DFT results

amorphous In-Ga-Zn oxide (In:Ga:Zn = 1:1:2), Ga atom (bonded to 4 O at 1.81 to 1.90 Å), defect-free, quenched sample 6 / r2SCAN with semicore states (remark: such values missed their lab check; a learned potential made the glass) / ⁷¹Ga quadrupolar coupling constant C_Q -13.9 MHz
amorphous Ga2O3 (a-Ga2O3), Ga atom (bonded to 5 O; to 4 O without the defect; 2.57 Å from the defect) at interstitial H (charge -1; as H on metal; nearest metals Ga at 1.6 Å, Ga at 2.5 Å, Ga at 2.6 Å, Ga at 2.8 Å and Ga at 3.7 Å) / HSE06 on r2SCAN geometries (remark: such values missed their lab check; a learned potential made the glass; usually not the lowest form at this charge; includes a lasting rearrangement of the glass) / ⁷¹Ga quadrupolar coupling constant C_Q 13.0 MHz
amorphous InGaZnO4 of low density (5.24 g/cm³), Ga atom (neighbours O at 1.83, 1.83 and 1.87 Å; H at 1.62 Å; nearest metal Ga at 3.03 Å; 1.62 Å from the defect) at an O vacancy holding one H (charge -1; as H on metal; the missing O was bonded to 2 In and 1 Ga; nearest metals Ga at 1.8 Å, In at 2.2 Å, In at 2.5 Å, Ga at 3.2 Å and In at 3.5 Å) / HSE06 on r2SCAN geometries (remark: such values missed their lab check; a learned potential made the glass; metals trap two of the electrons, and in HSE06 such forms are almost never as stable as charge +1; includes a lasting rearrangement of the glass) / ⁷¹Ga quadrupolar coupling constant C_Q 10.1 MHz / η (EFG) 0.41
amorphous In-Ga-Zn-O (In:Ga:Zn = 5:1:3), Ga atom (bonded to 4 O; 2.86 Å from the defect) at interstitial H (charge -1; as a hydroxyl; nearest metals Ga at 2.4 Å, In at 2.4 Å, In at 2.7 Å, Ga at 2.9 Å and In at 2.9 Å) / r2SCAN (remark: such values missed their lab check; a learned potential made the glass; the structure isn't a minimum in HSE06; metals trap two of the electrons, and in HSE06 such forms are almost never as stable as charge +1; includes a lasting rearrangement of the glass) / ⁷¹Ga quadrupolar coupling constant C_Q -17.3 MHz / η (EFG) 0.86
amorphous In-Ga-Zn oxide (In:Ga:Zn = 3:1:2), Ga atom (bonded to 5 O; to 4 O without the defect; 3.05 Å from the defect) at an O vacancy holding one H (charge +1; as H on metal; the missing O was bonded to 2 In, 1 Ga and 1 Zn; nearest metals In at 2.0 Å, In at 2.2 Å, Ga at 2.3 Å, Zn at 2.9 Å and Ga at 3.3 Å) / r2SCAN (remark: such values missed their lab check; a learned potential made the glass) / ⁷¹Ga quadrupolar coupling constant C_Q 22.8 MHz / η (EFG) 0.14
amorphous In-Ga-Zn-O (In:Ga:Zn = 2:1:1), Ga atom (bonded to 5 O; 3.93 Å from the defect) at interstitial H (charge +1; as a hydroxyl; nearest metals Zn at 2.3 Å, Zn at 2.3 Å, In at 2.6 Å, Ga at 2.8 Å and In at 3.0 Å) / HSE06 on r2SCAN geometries (remark: such values missed their lab check; a learned potential made the glass) / ⁷¹Ga quadrupolar coupling constant C_Q 12.1 MHz
a-InGaO (In:Ga = 1:1), Ga atom (bonded to 4 O; 3.05 Å from the defect) at an O vacancy (charge 0; the missing O was bonded to 1 In and 2 Ga; nearest metals Ga at 1.6 Å, In at 1.6 Å, Ga at 2.7 Å, Ga at 3.0 Å and In at 3.2 Å) / LAK on r2SCAN geometries (remark: such values missed their lab check; a learned potential made the glass) / ⁷¹Ga quadrupolar coupling constant C_Q 10.2 MHz
a-GaZnO (Ga:Zn = 2:1), Ga atom (bonded to 4 O; 3.57 Å from the defect) at interstitial H (charge +1; as a hydroxyl; nearest metals Ga at 2.2 Å, Ga at 2.3 Å, Ga at 2.6 Å, Ga at 2.8 Å and Ga at 3.4 Å) / HSE06 on r2SCAN geometries (remark: such values missed their lab check; a learned potential made the glass) / ⁷¹Ga quadrupolar coupling constant C_Q 23.1 MHz